Simulation summary

* 4-formula-unit SrTiO₃ perovskite supercell with 3 Ba substituted for Sr, lowest arrangement found, (111) film at 0% biaxial strain, space group Pm, pseudocubic axes a ≤ b ≤ c: PBEsol on r2SCAN+rVV10 geometries (remark: not checked against measurements; for one orientation of the dopants) mean Born effective charge Z*_aa of Ti 6.55 e, bb component of the Born effective charge tensor averaged over Ti sites 6.35 e, mean Born effective charge Z*_cc of Ti 6.35 e, mean Born effective charge Z*_aa of O -3.09 e, bb component of the Born effective charge tensor averaged over O sites -3.03 e, mean Born effective charge Z*_cc of O -3.03 e
* rutile-type TiO₂, (001) film at -3% biaxial strain, space group P42/mnm, the ideal rutile cell's axes a ≤ b: PBEsol on r2SCAN+rVV10 geometries (remark: not checked against measurements) mean Born effective charge Z*_aa of Ti 6.60 e, bb component of the Born effective charge tensor averaged over Ti sites 6.60 e, mean Born effective charge Z*_cc of Ti 7.48 e, mean Born effective charge Z*_aa of O -3.30 e, bb component of the Born effective charge tensor averaged over O sites -3.30 e, mean Born effective charge Z*_cc of O -3.74 e
* TiO₂ in the rutile structure with Sn occupying 1 of the Ti sites in 8 formula units, (110) film clamped to the lattice of MoO2, space group Cm, the ideal rutile cell's axes a ≤ b: PBEsol on r2SCAN+rVV10 geometries (remark: not checked against measurements) mean Born effective charge Z*_aa of Ti 5.36 e, bb component of the Born effective charge tensor averaged over Ti sites 5.36 e, mean Born effective charge Z*_cc of Ti 7.09 e, mean Born effective charge Z*_aa of Sn 4.58 e, bb component of the Born effective charge tensor averaged over Sn sites 4.58 e, mean Born effective charge Z*_cc of Sn 5.02 e
* rutile TiO2 with 2 Sc for Ti and 1 O vacancy in 8 formula units, lowest arrangement found, (110) film at -2% biaxial strain, space group Imm2, the ideal rutile cell's axes a ≤ b: PBEsol on r2SCAN+rVV10 geometries (remark: not checked against measurements; for one orientation of the dopants) mean Born effective charge Z*_aa of Ti 5.23 e, bb component of the Born effective charge tensor averaged over Ti sites 5.23 e, mean Born effective charge Z*_cc of Ti 6.00 e, mean Born effective charge Z*_aa of Sc 4.13 e, bb component of the Born effective charge tensor averaged over Sc sites 4.13 e, mean Born effective charge Z*_cc of Sc 4.99 e
* anatase TiO2 with 2 Ga for Ti and 2 interstitial H in 8 formula units, lowest arrangement found, stress-free, space group P21, the ideal anatase cell's axes a ≤ b: PBEsol on r2SCAN+rVV10 geometries (remark: not checked against measurements) mean Born effective charge Z*_aa of Ti 6.57 e, bb component of the Born effective charge tensor averaged over Ti sites 6.57 e, mean Born effective charge Z*_cc of Ti 4.77 e, mean Born effective charge Z*_aa of Ga 3.11 e, bb component of the Born effective charge tensor averaged over Ga sites 3.11 e, mean Born effective charge Z*_cc of Ga 4.23 e
* rutile TiO2 with 1 Ba for Ti and 1 O vacancy in 8 formula units, lowest arrangement found, stress-free, space group Cm, the ideal rutile cell's axes a ≤ b: PBEsol on r2SCAN+rVV10 geometries (remark: not checked against measurements; the rutile cell is partly reconstructed) mean Born effective charge Z*_aa of Ti 5.00 e, bb component of the Born effective charge tensor averaged over Ti sites 5.00 e, mean Born effective charge Z*_cc of Ti 5.69 e, mean Born effective charge Z*_aa of Ba 2.84 e, bb component of the Born effective charge tensor averaged over Ba sites 2.84 e, mean Born effective charge Z*_cc of Ba 2.88 e
* rutile-type TiO₂ with 2 substitutional La on the Ti sublattice and 1 vacancy on the O sublattice per 8-formula-unit cell, lowest arrangement found, stress-free, space group P1, the ideal rutile cell's axes a ≤ b: PBEsol on r2SCAN+rVV10 geometries (remark: not checked against measurements; the rutile cell is probably only metastable; the rutile cell is partly reconstructed) mean Born effective charge Z*_aa of Ti 4.70 e, bb component of the Born effective charge tensor averaged over Ti sites 4.81 e, mean Born effective charge Z*_cc of Ti 5.53 e, mean Born effective charge Z*_aa of La 4.20 e, bb component of the Born effective charge tensor averaged over La sites 4.40 e, mean Born effective charge Z*_cc of La 4.65 e
* perovskite SrTiO3 with 4 Ba for Sr in 8 formula units, one quasi-random cell, (001) film at 0% biaxial strain, space group Cc, pseudocubic axes a ≤ b: PBEsol on r2SCAN+rVV10 geometries (remark: not checked against measurements; for one orientation of the dopants) mean Born effective charge Z*_aa of Ti 6.70 e, bb component of the Born effective charge tensor averaged over Ti sites 6.70 e, mean Born effective charge Z*_cc of Ti 6.68 e, mean Born effective charge Z*_aa of O -3.12 e, bb component of the Born effective charge tensor averaged over O sites -3.12 e, mean Born effective charge Z*_cc of O -3.12 e